Computed values

strained cells' levels (r2SCAN, without spin-orbit coupling) gives half-Heusler ZrIrAs (temperature: 300, bands: hse06, carriers: holes, doping: 19) a DP constant for holes of 1.9 eV.
strained cells' levels (r2SCAN, without spin-orbit coupling) gives NaBaCdBi (F-43m) (temperature: 300, bands: hse06, carriers: holes, doping: 19) a DP constant for holes of 0.8 eV.
strained cells' levels (r2SCAN, without spin-orbit coupling) predicts that Y$_4$Rh$_3$PtSbTe$_3$ (R3m) (temperature: 600, bands: hse06, carriers: holes, doping: 19) has a DP constant for holes of 2.4 eV.
strained cells' levels (r2SCAN, without spin-orbit coupling) gives YGeTe$_3$ (Cmc2$_1$) (temperature: 900, bands: hse06, carriers: holes, doping: 19) a DP constant for holes of 2.4 eV.